Calculations on aqueous [Ce(C4H4O6)(H2O)6]⁺ (dodecahedral, doublet, ligand bound by 2 carboxyl O, protonated at alcohol O ×2; ligand, in any protonation state: L-tartrate) with B3LYP-D4/C-PCM with no outer waters yield a smallest bond length r(Ce–O) to a ligand carboxyl group of 2.442 Å, a maximum Ce–O(carboxyl) bond distance of 2.473 Å, a shortest Ce–OH2 bond length of 2.575 Å and a longest Ce–O(aqua) distance of 2.605 Å.